Computed values

According to r²SCAN+rVV10, the reaction [C2H6N]* + Hf(OiPr)4 → OiPr* + [C2H6N]Hf(OiPr)3 (Hf(OiPr)4 = tetraisopropoxohafnium) at a full inhibitor layer of bis(dimethylamino)dimethylsilane (bound by SiMe2(NMe2)2 → SiC4H12N* + C2H6N*; 1.3 per nm²) on bare W(110) surface (slab cell with a surface area of 1.48 nm²) (remark: not checked against measurements) has a reaction energy from the separated reactants to the separated products of 0.57 eV. At the r²SCAN+rVV10//rev-vdW-DF2 level, CH2CH* → CH2* + CH* on Ni/Si-terminated NiSi(111) (remark: not checked against measurements) shows a reaction energy at infinite separation of the adsorbed species of 0.33 eV. According to optB88-vdW//rev-vdW-DF2, the reaction Ru(acac)* + O* → Ru(CH3C(O)CHC(CH2)O)* + OH* on Ru(10-11) (acac: acetylacetonate) (remark: this method puts whole depositions too far uphill; close to its periodic image, so may depend on the cell's size) has a reaction energy at infinite separation of the adsorbed species of 0.15 eV. At the optB88-vdW//rev-vdW-DF2 level, the reaction MoI2* + H* → MoI* + HI* on Mo/N-terminated β-Mo2N(001) (remark: this method puts whole depositions too far uphill; the program warned about an electronic state) shows a reaction energy at infinite separation of the adsorbed species of 2.20 eV. According to optB88-vdW//rev-vdW-DF2, the reaction Ti(CH3CH(CH3)O)4(NH2)* → Ti(CH3CH(CH3)O)4(NH)* + H* on N/Ti-terminated TiN(100) (remark: this method puts whole depositions too far uphill) has a reaction energy at infinite separation of the adsorbed species of 0.88 eV. At the rev-vdW-DF2 level, the reaction Al(N(CH3)2)(iPr-amd)* → Al(iPr-amd)* + N(CH3)2* on Al/Co-terminated CoAl(110) (iPr-amd: N,N'-diisopropylacetamidinate) (remark: this method puts whole depositions too far uphill) shows a reaction energy at infinite separation of the adsorbed species of 0.11 eV. According to HSE06-D3(BJ)//r²SCAN+rVV10, the reaction HCOOH → CHO2* + H* on a-Al2O3 slab with 7.2 surface OH per nm² (slab cell with a surface area of 1.11 nm²) (remark: not checked against measurements; one patch of a glass that a learned potential made; the slab has a lower form) has an adsorbed-product state energy with respect to the isolated reactants of -1.34 eV. At the r²SCAN+rVV10//rev-vdW-DF2 level, SiBr2Cl2(ads) → SiBrCl2(ads) + Br(ads) on Si-terminated Mo5Si3(110) (remark: not checked against measurements) shows a reaction energy at infinite separation of the adsorbed species of -1.79 eV.